formula, space group, method, formation enthalpy [eV/atom]
Cu5Ti3, "Fmmm, orthorhombic", r²SCAN, 0.0
InZnPt, "P-62m, hexagonal", r²SCAN, -0.5